Calculated properties

Within r2SCAN+rVV10, 3R-zinc thioindate (remark: without LO-TO splitting) is found to have a highest optical phonon frequency at Γ of 372 cm-1.